Simulation summary

1. electron ionization of gaseous CF₃OCH₃ with neutral loss of CF₃O to leave CH₃⁺ and 2 free electrons, parent molecule: methyl trifluoromethyl ether: r2SCAN-D4//ωB97X-D3(BJ) 0 K thermochemical threshold energy 13.91 eV
2. gas-phase dissociative ionization e⁻ + AlMe2(CH2Ph) → AlMe(CH2Ph)⁺ (rearranged) + CH3 + 2 e⁻: ωB97M-V//ωB97X-D3(BJ) (remark: not checked against measurements) 0 K thermochemical threshold energy 9.24 eV
3. the gas-phase dissociative ionization e⁻ + SiMeEt → SiEt⁺ + CH3 + 2 e⁻: CCSD(T)//ωB97X-D3(BJ) (remark: not checked against measurements) 0 K thermochemical threshold energy 9.97 eV
4. the gas-phase dissociative electron attachment e⁻ + CrO2HEt → Cr(O)HEt + O⁻: PBE0-D3(BJ)//ωB97X-D3(BJ) (remark: not checked against measurements; the double hybrid and the other functionals disagree) 0 K thermochemical threshold energy 3.48 eV
5. appearance of H⁺ from gaseous Nb(O)H₂ under electron impact (co-products: Nb(O)H + 2 e⁻): B2GP-PLYP-D3(BJ)//ωB97X-D3(BJ) (remark: not checked against measurements) 0 K thermochemical threshold energy 16.42 eV
6. the gas-phase dissociative electron attachment e⁻ + CHF3 → CF3 + H⁻: CCSD(T)//ωB97X-D3(BJ) (remark: not checked against measurements) 0 K thermochemical threshold energy 3.82 eV
7. RuCl₃ + Cl⁻ channel of DEA to gaseous RuCl₄: B2GP-PLYP-D3(BJ)//ωB97X-D3(BJ) (remark: not checked against measurements; a ground state's spin is unsure) 0 K thermochemical threshold energy -0.89 eV
8. gas-phase dissociative ionization e⁻ + 1-C4H8 → CH2CHCH2CH2 + H⁺ + 2 e⁻, parent molecule: 1-butene: ωB97M-V//ωB97X-D3(BJ) 0 K thermochemical threshold energy 17.75 eV
9. gas-phase electron-impact dissociative ionization e + AlBr₃(CO) → AlBr₂(CO)⁺ + Br + 2e: PBE0-D3(BJ)//ωB97X-D3(BJ) (remark: not checked against measurements) 0 K thermochemical threshold energy 11.21 eV
10. gas-phase dissociative electron attachment e⁻ + In(C5Me5)Me2 → In(C5Me5)Me⁻ (rearranged) + CH3: PBE0-D3(BJ)//ωB97X-D3(BJ) (remark: not checked against measurements; a structure keeps a stray imaginary mode) 0 K thermochemical threshold energy 0.78 eV
11. gas-phase ion-pair formation e⁻ + Mo(MeCp)(CO)(NO) → Mo(CO)(NO)⁺ + MeCp⁻ + e⁻: r2SCAN-D4//ωB97X-D3(BJ) (remark: not checked against measurements; the double hybrid and the other functionals disagree) 0 K thermochemical threshold energy 10.09 eV
12. gas-phase dissociative ionization e⁻ + NEtMe2 → NEtMe⁺ (rearranged) + CH3 + 2 e⁻, parent molecule: ethyldimethylamine: r2SCAN-D4//ωB97X-D3(BJ) 0 K thermochemical threshold energy 8.21 eV
13. the gas-phase dissociative ionization e⁻ + ZnCl(hfac) → Zn(hfac)⁺ + Cl + 2 e⁻, hfac: hexafluoroacetylacetonato: B2GP-PLYP-D3(BJ)//ωB97X-D3(BJ) (remark: not checked against measurements) 0 K thermochemical threshold energy 12.23 eV
14. SiF₃ + O⁻ channel of DEA to gaseous SiF₃O: B2GP-PLYP-D3(BJ)//ωB97X-D3(BJ) (remark: not checked against measurements) 0 K thermochemical threshold energy 3.48 eV
15. the gas-phase dissociative electron attachment e⁻ + PMe2(iPr) → PMe(iPr) + CH3⁻: r2SCAN-D4//ωB97X-D3(BJ) (remark: not checked against measurements) 0 K thermochemical threshold energy 2.98 eV
16. gas-phase ion-pair formation e⁻ + SiMe(SH) → SiMe⁺ + SH⁻ + e⁻: CCSD(T)//ωB97X-D3(BJ) (remark: not checked against measurements) 0 K thermochemical threshold energy 8.53 eV
17. gas-phase dissociative electron attachment e⁻ + In(EtCp)Me2 → InMe2 + EtCp⁻: B2GP-PLYP-D3(BJ)//ωB97X-D3(BJ) (remark: not checked against measurements) 0 K thermochemical threshold energy 0.94 eV
18. gas-phase dissociative ionization e⁻ + nPrSH → CH3CH2CHSH + H⁺ + 2 e⁻, parent molecule: 1-propanethiol: r2SCAN-D4//ωB97X-D3(BJ) (remark: not checked against measurements) 0 K thermochemical threshold energy 17.33 eV
19. reaction Ca(OH)(g) + e⁻ → Ca⁺(g) + OH⁻(g) + e⁻: PBE0-D3(BJ)//ωB97X-D3(BJ) (remark: not checked against measurements) 0 K thermochemical threshold energy 8.52 eV
20. reaction CF₂ClCF₂Cl(g) + e⁻ → CF₂Cl⁺(g) + CF₂Cl(g) + 2e⁻, parent molecule: 1,2-dichlorotetrafluoroethane: CCSD(T)//ωB97X-D3(BJ) 0 K thermochemical threshold energy 12.35 eV
21. gas-phase electron-impact dissociative ionization e + ZnFCl → ZnCl⁺ + F + 2e: PBE0-D3(BJ)//ωB97X-D3(BJ) (remark: not checked against measurements) 0 K thermochemical threshold energy 13.96 eV
22. CoCl₂⁻ formation through loss of neutral AsH₃ in DEA to gaseous CoCl₂(AsH₃): r2SCAN-D4//ωB97X-D3(BJ) (remark: not checked against measurements) 0 K thermochemical threshold energy -1.93 eV
23. gas-phase dissociative ionization e⁻ + Si(GeH3)(OMe)3 → Si(GeH3)(OMe)2⁺ + OCH3 + 2 e⁻: PBE0-D3(BJ)//ωB97X-D3(BJ) (remark: not checked against measurements) 0 K thermochemical threshold energy 10.79 eV
24. formation of the MoOF⁺/F⁻ ion pair in electron collisions with free MoOF₂ molecules: PBE0-D3(BJ)//ωB97X-D3(BJ) (remark: not checked against measurements) 0 K thermochemical threshold energy 10.75 eV